Calculated properties

compound, case, method, remark, thermochemical threshold E_th(0 K) [eV]
ionizing collision of an electron with a free SnH3(CF3) molecule producing SnH2(CF3) + H⁺ + 2e, -, PBE0-D3(BJ)//ωB97X-D3(BJ), not checked against measurements, 16.74
gas-phase EI fragmentation GeCl2(PH3) + e⁻ → [GeCl(PH3)]⁺ + Cl + 2e⁻, -, CCSD(T)//ωB97X-D3(BJ), not checked against measurements, 10.49
the gas-phase dissociative electron attachment e⁻ + GaCl2(NHtBu) → GaCl2⁻ + NHtBu, -, r²SCAN-D4//ωB97X-D3(BJ), not checked against measurements, 0.27
the gas-phase dissociative ionization e⁻ + VCl3(NHMe) → VCl2(NHMe) + Cl⁺ + 2 e⁻, -, r²SCAN-D4//ωB97X-D3(BJ), not checked against measurements, 16.83
formation of the TaOI⁺/I⁻ ion pair in electron collisions with free TaOI2 molecules, -, ωB97M-V//ωB97X-D3(BJ), not checked against measurements, 8.52
the gas-phase dissociative ionization e⁻ + InMe(iPr) → InMe + iPr⁺ + 2 e⁻, -, r²SCAN-D4//ωB97X-D3(BJ), not checked against measurements, 8.09
electron-impact ion-pair formation from gas-phase TaCl3(OH) yielding TaCl3⁺ and OH⁻, -, CCSD(T)//ωB97X-D3(BJ), not checked against measurements, 10.64
gas-phase dissociative electron attachment e⁻ + NHMe → CH3⁻ + NH, parent molecule: methylaminyl radical, B2GP-PLYP-D3(BJ)//ωB97X-D3(BJ), not checked against measurements, 3.28
electron-impact ion-pair formation from gas-phase IrO2(OH)2 yielding IrO2(OH)⁺ and OH⁻, -, B2GP-PLYP-D3(BJ)//ωB97X-D3(BJ), not checked against measurements; spin-contaminated, 10.57
gas-phase dissociative ionization e⁻ + Fe(CO)4(NCMe) → Fe(CO)4⁺ + MeCN + 2 e⁻, NCMe: acetonitrile, r²SCAN-D4//ωB97X-D3(BJ), not checked against measurements; the double hybrid and the other functionals disagree; a ground state's spin is unsure, 8.90
gas-phase dissociative electron attachment e⁻ + Mo(NtBu)Cl2 → Mo(NtBu)Cl⁻ + Cl, -, PBE0-D3(BJ)//ωB97X-D3(BJ), not checked against measurements, 3.19
gas-phase dissociative ionization e⁻ + SiF3(NEtMe) → SiF3⁺ + NEtMe + 2 e⁻, -, B2GP-PLYP-D3(BJ)//ωB97X-D3(BJ), not checked against measurements, 13.59
ionizing electron–Mo(CO)3 collision producing Mo(CO)2 + CO⁺ + 2e in the gas phase, -, CCSD(T)//ωB97X-D3(BJ), not checked against measurements; a ground state's spin is unsure, 16.56
the gas-phase dissociative ionization e⁻ + GeHMe2Cl → GeMe2Cl⁺ + H + 2 e⁻, -, CCSD(T)//ωB97X-D3(BJ), not checked against measurements, 10.53
gas-phase EI fragmentation CF2Br2 + e⁻ → [CFBr2]⁺ + F + 2e⁻, -, B2GP-PLYP-D3(BJ)//ωB97X-D3(BJ), this method's mean absolute error is over its lab check's limit, 12.69
F⁻ production by DEA to gas-phase HfF(NH2) with Hf(NH2) as the neutral fragment, -, B2GP-PLYP-D3(BJ)//ωB97X-D3(BJ), not checked against measurements; the spin-orbit correction may lower a closed shell slightly too much, 3.53
formation of the Ge(NH2)3⁺/H⁻ ion pair in electron collisions with free GeH(NH2)3 molecules, -, CCSD(T)//ωB97X-D3(BJ), not checked against measurements, 8.80
the gas-phase dissociative electron attachment e⁻ + Mo(NtBu)2(NMe2)2 → Mo(NtBu)(NMe2)2⁻ + NtBu, -, r²SCAN-D4//ωB97X-D3(BJ), not checked against measurements, 4.35
gas-phase EI fragmentation ReCl5 + e⁻ → [ReCl4]⁺ + Cl + 2e⁻, -, r²SCAN-D4//ωB97X-D3(BJ), not checked against measurements, 10.83
"process e⁻ + MoO2(NH2) → MoO2⁻ + NH2 (DEA, gas phase)", -, PBE0-D3(BJ)//ωB97X-D3(BJ), not checked against measurements, 2.07
ionizing collision of an electron with a free Nb(O)H3 molecule producing NbH3 + O⁺ + 2e, -, CCSD(T)//ωB97X-D3(BJ), not checked against measurements; a large triples correction; a structure keeps a stray imaginary mode, 21.68
gas-phase ion-pair formation e⁻ + InMe(NCO) → In(NCO)⁻ + CH3⁺ + e⁻, -, r²SCAN-D4//ωB97X-D3(BJ), not checked against measurements, 10.07
gas-phase EI fragmentation WF2Cl4 + e⁻ → [WFCl4]⁺ + F + 2e⁻, -, r²SCAN-D4//ωB97X-D3(BJ), not checked against measurements, 12.67
gas-phase dissociative ionization e⁻ + GeH3(SMe) → GeH3⁺ + SMe + 2 e⁻, -, CCSD(T)//ωB97X-D3(BJ), not checked against measurements, 11.13
formation of the Zr(NH2)⁺/F⁻ ion pair in electron collisions with free ZrF(NH2) molecules, -, ωB97M-V//ωB97X-D3(BJ), not checked against measurements; a ground state's spin is unsure, 9.32
gas-phase EI fragmentation CBr2I + e⁻ → [CBrI]⁺ + Br + 2e⁻, -, r²SCAN-D4//ωB97X-D3(BJ), not checked against measurements, 10.78
dissociative electron attachment to gas-phase ReOF yielding ReF⁻ + O, -, ωB97M-V//ωB97X-D3(BJ), not checked against measurements, 5.29
the gas-phase dissociative ionization e⁻ + MoHCl3 → MoCl3⁺ + H + 2 e⁻, -, PBE0-D3(BJ)//ωB97X-D3(BJ), not checked against measurements, 11.29
gas-phase ion-pair formation e⁻ + ReMe → Re⁺ + CH3⁻ + e⁻, -, r²SCAN-D4//ωB97X-D3(BJ), not checked against measurements, 9.70
gas-phase dissociative ionization e⁻ + MoCl(NCMe) → Mo(NCMe) + Cl⁺ + 2 e⁻, NCMe: acetonitrile, r²SCAN-D4//ωB97X-D3(BJ), not checked against measurements; a ground state's spin is unsure, 17.54
EI fragmentation HfCl + e⁻ → Cl⁺ + Hf + 2e⁻ in the gas phase, -, r²SCAN-D4//ωB97X-D3(BJ), not checked against measurements; an atom's spin-orbit lowering may be too small, 18.14
Cl⁻ production by DEA to gas-phase MoCl4(NH2) with MoCl3(NH2) as the neutral fragment, -, r²SCAN-D4//ωB97X-D3(BJ), not checked against measurements, -0.83